Simulation summary

r2SCAN run on CaAsH (R3m, no. 160) finished: elastic constant C33 = 74.34 GPa, elastic constant C44 = 33.56 GPa, νH = 0.242, speed of sound (longitudinal, polycrystalline) = 4.809 km s⁻¹, transverse sound velocity vt of the polycrystalline aggregate = 2.805 km s⁻¹, Debye temperature (elastic) = 346.2 K